Formula	Space group	Theory	Result	experiment
ZnSnBi2	I-42d	r2SCAN+rVV10	volume 34.1 Å³ per atom	-
HfMnLaO₅	P31m, No. 157	PET-OMat, harmonic, on a structure that the potential relaxed and DFT didn't	lowest optical phonon at Γ (negative if imaginary) by a learned potential 45 cm⁻¹; highest phonon at Γ without the LO shift by a learned potential 673 cm⁻¹; lowest phonon among the waves that double the cell (negative if imaginary) by a learned potential 47 cm⁻¹; most imaginary phonon (negative, or 0 if there is none) by a learned potential 0 cm⁻¹; top of the phonon spectrum by a learned potential 675 cm⁻¹; mean phonon frequency by a learned potential 320 cm⁻¹	-
Ni₃ZnO₄	Cmmm, No. 65	r2SCAN+U	net moment 0.25 μB per atom	-
β-moly disilicide	P6₂22, No. 180	r2SCAN	shear modulus 165 GPa; Young's modulus 397 GPa	MoSi2 (I4/mmm): Young's modulus = 421.69 GPa (293 K); MoSi2 (tetragonal, I4/mmm): shear modulus = 162.9 GPa (298 K, about 95% dense, 5.966 g/cc)